Computed values

formula & symmetry & case & theory & remark & result \\
\hline
luzonite Ga3AlAs4 & - & substitutional antimony on the aluminum site, an ordered alloy & r²SCAN with HSE06 band edges & - & ε(+1/+2) − E_v 0.80 eV; E_c − ε(+1/+2) 0.87 eV; ε(0/+1) − E_v 1.26 eV; E_c − ε(0/+1) 0.41 eV \\
bare Ta(110) surface & - & reaction WCl5 → WCl4* + Cl* (dissociative adsorption), 1.23 nm² cell & r²SCAN+rVV10 & other bonds change too & ΔE_ZPE of the product state, referenced to the separated reactants 0.03 eV \\
aqueous cleavage of the Ga-O bond of Ga(OH)2(H2O)-OZn(OH)(H2O)2 (a cluster model of an oxide of In, Ga, Zn or Sn, such as IGZO or ITO) by oxalic acid & - & 3 further explicit waters, etchant at 1 mol/L, a path on which the metal first binds the new group & B3LYP-D4/C-PCM & this method missed its lab check; the metal has fewer neighbors than in many solids, so may react far more easily than its film; the metal may hold too few waters; ωB97M-V's barriers on metals are below measured ones; forms with a further bridge, which can be much lower, were left out & Gibbs free energy at 25 °C of the upper point relative to the lower point (points taken from the ωB97M-V barrier) 64.8 kJ mol⁻¹ \\
fluorinated anatase TiO2(101), with 10.3 F per nm² & - & reaction Ti(Me2amd)* + F* + H(Me2amd)(g) → Ti(Me2amd)2* + HF(g) (Me2amd = N,N'-dimethylacetamidinate) at a top Ti atom (originally bonded to 4 O and 2 F), 1.16 nm² cell & r²SCAN+rVV10 & not checked against measurements; a state may be metastable & ligand-uptake reaction energy 0.56 eV \\
the reaction NH3* + I* → NH2* + HI* on Si-terminated HfSi(210) (axes b < c < a) & - & - & harmonic transition-state theory on RPBE//rev-vdW-DF2 & a lower minimum lies just before the saddle & log₁₀(k_1/s⁻¹), forward step, per site with θ = 1 for each adsorbed reactant, T = 200 °C -4.9; log₁₀(k_1/s⁻¹), forward step, per site with θ = 1 for each adsorbed reactant, T = 300 °C -1.9; log₁₀(k_1/s⁻¹), forward step, per site with θ = 1 for each adsorbed reactant, T = 400 °C 0.3 \\
GaP (F-43m) with Ge on 3.12% of the P sites (7.7×10²⁰ cm⁻³) & - & periodic array of neutral dopants, at the undoped r2SCAN lattice, no spin-orbit coupling & LAK on r²SCAN geometries & not checked against measurements & undoped-host L-valley offset E_L − E_c 0.230 eV; Δ(E_L − E_c) of the L conduction valley on doping 0.001 eV; E_c(Γ) − E_CBM in the undoped host 0.665 eV; dopant-induced change in the offset of the zone-center conduction valley from the band edge 0.053 eV \\
the gas-phase protolysis ZrCl4 + PH3 → Zr(PH2)Cl3 + HCl & - & - & ωB97X-D3(BJ) & - & length of the newly formed Zr–P bond in the first product 2.53 angstrom; MBO(Zr–P) for the new bond in the first product 1.11; Zr Hirshfeld charge (first product) 0.58 e; d(H–Cl) of the new bond in the second product 1.28 angstrom; Mayer bond order (MBO) of the newly formed H–Cl bond in the second product 0.99 \\
rutile SnO2 & P42/mnm & substitutional platinum on the tin site, charge +1, spin 1/2, about D2h symmetry, nucleus: Sn with 6 O at 2.05 to 2.16 Å, 3.73 Å from the atom with the most spin, mean of 4 alike & r²SCAN on HSE06 geometries & the isotropic part lacks core polarization & Fermi contact term of the ¹¹⁹Sn hyperfine interaction 47.7 MHz; anisotropic ¹¹⁹Sn hyperfine coupling constant b (A∥ = a + 2b) 1.61 MHz \\
wurtzite AlN & - & substitutional iridium on the aluminum site, charge +1, spin 1/2, about C1 symmetry, nucleus: N with 3 Al at 1.87 to 1.92 Å and 1 Ir at 1.99 Å, 1.99 Å from the atom with the most spin & r²SCAN on HSE06 geometries & - & ¹⁴N quadrupole coupling constant e²qQ/h 2.61 MHz; net spin within the atom's Voronoi cell 0.114 electrons \\
HfZrO4 & Pc & pair made of substitutional tungsten on the hafnium site and a hydrogen interstitial defect, net spin 1 μB at charge -2 and 0 μB at charge -3, in a metastable form at charge -3 & HISS & the host also self-traps holes; such values missed their lab check & vertical photoluminescence energy for hole capture at charge -3 5.21 eV \\
reaction NiCp2(g) → Ni(s) + 5 C2H2(g) & - & - & ωB97M-V with measured sublimation enthalpies & this method missed its lab check & ΔH_rxn(298 K) 8.74 eV \\
amorphous HfO2 surface at a coverage of 6.7 F atoms per nm² & - & surface F atom (bonded to Hf; 1.8 Å below the adsorbate-free surface's top heavy atom) beside intact adsorbed ZnEt2, coverage 0.84 per nm² & r²SCAN ΔSCF on r²SCAN+rVV10 geometries & its lab check passed, but had no case like this; one small patch, and a learned potential made the glass; the surface is metastable, as it has a lower form; a bond of the surface opens & F 1s core ionization energy (relative to the vacuum level of the surface with no adsorbate, calibrated using one experimental peak) 690.26 eV \\
Sb at the Σ3 (112)[1-10] symmetric tilt grain boundary of bcc Mo & - & substituting on the most open Mo site, one solute atom per 0.73 nm² & r2SCAN & this method missed its lab check & solute segregation energy, referenced to a substitutional site in bulk Mo (negative values favour segregation) -0.32 eV \\
the reaction CoH(PF3)4* → Co(PF3)4* + H* on Si-terminated CoSi2(111) precovered with 16.1 Si per nm² & - & 1.49 nm² cell & RPBE//rev-vdW-DF2 & no saddle, and the path may rise further & apparent barrier along the proposed path, referenced to the gas-phase reactant 0.82 eV \\
the transition state of the gas-phase protolysis Ti(CH3)Cl3 + H2O2 → Ti(OOH)Cl3 + CH4 & - & singlet path & ωB97X-D3(BJ) & - & bond-breaking Ti···C distance 2.26 angstrom; Mayer bond order (MBO) of the Ti–C bond being broken 0.81; bond-breaking H···O distance 1.15 angstrom; Mayer bond order (MBO) of the H–O bond being broken 0.53; r(Ti–O) for the bond being formed 2.13 angstrom; Mayer bond order of the forming Ti-O bond 0.76 \\
aqueous-phase deprotonation [La(C2H7O7P2)(H2O)7]²⁺ → [La(C2H6O7P2)(H2O)6]⁺ + H⁺ + H2O & - & ligand, in any protonation state: 1-hydroxyethane-1,1-diphosphonate & PBE0-D3(BJ)/SMD//B3LYP-D4 with 12 explicit outer waters & the same calculation in ωB97M-V/SMD missed its lab check; the method's mean absolute error on like measurements is 2.2 log units & ionisation constant pKa at 25 °C -3.8 \\
amorphous InGaZnO4 with 6.9 OH per nm² & - & In atom (in ClHInO; bonded to O and Cl, and to 3 O of the surface) of the adsorbed product of the step O-InCl2* + H2O → O-InCl(OH)* + HCl (earlier: InCl3 monomer binds at O-H and loses Cl as HCl), coverage 0.86 per nm² & PBEsol ΔSCF on r²SCAN+rVV10 geometries & not checked against measurements; one small patch, and a learned potential made the glass; the surface is metastable, as it has a lower form; the product may have lower forms & indium 3d5/2 core-electron binding energy shift (ΔCEBE) from In bonded to 3 Cl in gaseous InCl3 -3.42 eV \\
Ru & P63/mmc & interstitial carbon atom paired with a substitutional phosphorus atom on the ruthenium site, 96-site supercell, 3.48 Å apart, sharing 3 host neighbours, C beside 6 Ru & r2SCAN & - & off-centre shift of phosphorus relative to its lattice site 0.18 angstrom \\
TiAlN2 & I41/amd & substitutional rhodium on the aluminum site, an ordered alloy & PBEsol on r²SCAN geometries & not checked against measurements & heat of solution of rhodium (references: bulk Rh and bulk Al) 4.46 eV \\
In2O3 in the amorphous phase & - & O atom (bonded to 3 In; 3.89 Å from the defect) at interstitial H (charge +1; as a hydroxyl; nearest metals In at 2.6 Å, In at 2.7 Å, In at 3.1 Å, In at 3.3 Å and In at 3.4 Å) & r2SCAN & such values missed their lab check; a learned potential made the glass; includes a lasting rearrangement of the glass & C_Q(¹⁷O) 5.45 MHz; η_Q 0.45 \\
tetragonal GeO2 & - & pair made of substitutional aluminum on the germanium site and substitutional silicon on the germanium site, in its lowest form at each charge & r2SCAN & not checked against measurements & relaxation volume of the defect with charge -1, electron chemical potential at the VBM -4.9 Å^3; relaxation volume for q = -1, E_F at the CBM -13.1 Å^3; change in formation energy per unit tensile biaxial strain in the (001) plane for charge state -1 with the Fermi level at the valence band maximum 68 meV/%; strain derivative of the defect formation energy under uniaxial tension along [100], charge state -1, Fermi level at the VBM 18 meV/% \\
amorphous phase of In-Ga-Zn-O with 3:1:1 cation stoichiometry & - & O atom (bonded to 2 In and 1 Ga at 1.82 to 2.33 Å), defect-free, quenched sample 5 & HSE06 on r²SCAN geometries & such values missed their lab check; a learned potential made the glass & C_Q(¹⁷O) 5.40 MHz \\
reaction Ti(C6H6)2(g) + 6 Al(CH3)2Cl(g) + 9/2 H2(g) → Al3Ti(s) + 3 Al(CH3)Cl2(g) + 2 C6H6(g) + 9 CH4(g) & - & - & optB88-vdW//rev-vdW-DF2 & this method missed its lab check, putting depositions too far uphill & E_elec(products) − E_elec(reactants) -6.48 eV; Gibbs reaction energy at 200 °C, all gases at 1 bar each -6.20 eV; Gibbs reaction energy at 300 °C, all gases at 1 bar each -6.30 eV; Gibbs reaction energy at 400 °C, all gases at 1 bar each -6.37 eV \\
amorphous In-Zn oxide (In:Zn = 2:1) & - & In atom (bonded to 6 O; 3.99 Å from the defect) at an O vacancy (charge 0; the missing O was bonded to 3 In; nearest metals In at 1.9 Å, In at 2.0 Å, In at 2.5 Å, Zn at 3.0 Å and Zn at 3.1 Å) & r2SCAN & not checked against measurements; a learned potential made the glass; with the core hole its sign may differ & initial-state In 1s core-level binding energy shift relative to the In average in the defect-free film 0.51 eV; In 1s BE shift (initial state only, same atom, defective minus pristine) 0.34 eV \\
gaseous SbCl2(NEt2) & - & name: dichloro(diethylamido)antimony & ωB97X-D3(BJ) & - & Sb(center)–Cl(ligand) distance 2.343 angstrom; Sb–N separation 1.963 angstrom; θ(Cl–Sb–Cl) 93 degrees; θ_min(Cl–Sb–N) 97 degrees; ∠(Cl–Sb–N)_max 99 degrees \\
gas-phase Cu(Me-amd) + CH3 -> Cu(CH3NC(CH2)NCH3) + CH4 & - & Me-amd: N,N'-dimethylacetamidinate & transition-state theory with Eckart tunneling on PBE0-D3(BJ)//ωB97X-D3(BJ) & not checked against measurements & log₁₀[k_∞(100 °C)/(cm³ molec⁻¹ s⁻¹)] -16.4; log₁₀[k_∞(200 °C)/(cm³ molec⁻¹ s⁻¹)] -15.8; log₁₀[k_∞(300 °C)/(cm³ molec⁻¹ s⁻¹)] -15.4; log₁₀[k_∞(400 °C)/(cm³ molec⁻¹ s⁻¹)] -15.0 \\
α-PbO2-type TiO2 with 4 Sb for Ti and 1 Ti vacancy in 16 formula units & - & lowest arrangement found, stress-free & r²SCAN+rVV10 & this method missed its lab check; the rutile cell can't hold a distortion that may lower it; these methods wrongly put other TiO2 phases below rutile; the α-PbO2-type cell's phonons weren't tested & total-energy difference (this phase minus rutile) 17.3 meV per formula unit \\
zinc-blende GaP & F-43m & Pt on Ga's site & G0W0 from r²SCAN + r²SCAN relaxation energies & spin-orbit coupling matters here, and is left out; less sure for a partly filled d or f shell; not converged with the cell's size; not checked against measurements & ε(0/+1) − E_v 0.56 eV \\
TiTaN2 & I41/amd & substitutional silver on the titanium site, an ordered alloy & optB86b-vdW on r²SCAN geometries & not checked against measurements & heat of solution of silver (references: bulk Ag and bulk Ti) 5.77 eV \\
InP (F-43m) with Pb replacing 3.12% of the In atoms (6.1×10²⁰ cm⁻³) & - & periodic array of neutral dopants, at the undoped r2SCAN+rVV10 lattice, no spin-orbit coupling & LAK on r²SCAN geometries & not checked against measurements; its carriers are neither clearly free nor bound & calculated mean energy of the majority-spin Pb s level in the gap relative to the VBM 1.13 eV; calculated minimum energy of the majority-spin Pb s impurity band in the band gap, measured from the valence-band edge 0.92 eV; calculated top of the majority-spin Pb s level in the gap above the valence band edge 1.19 eV; percent occupancy of the majority-spin Pb s level in the forbidden gap 100 %; Pb character of the majority-spin Pb s level in the band gap 28 % \\
amorphous VSi2 & - & melt-quenched, begun with parallel moments, atoms at rest, two spin channels in parallel & LDA + Kubo-Greenwood on PBEsol geometries & the same calculation in PBEsol missed its lab check on glasses; spin mixing could raise it; such Si-rich glasses come out far too low; not fully relaxed; a learned potential made the glass & residual resistivity ρ_0 198 micro-ohm cm \\
formation of W(N(CH3)2)Cl5 and Al(N(CH3)2)2Cl from WCl6 and Al(N(CH3)2)3 via gas-phase ligand exchange & - & - & ωB97M-V//ωB97X-D3(BJ) (ωB97X-V for some structures) & not checked against measurements & TS enthalpy at 298 K relative to separated reactants (singlet pathway, step 1 of 2) 8.9 kJ mol⁻¹ \\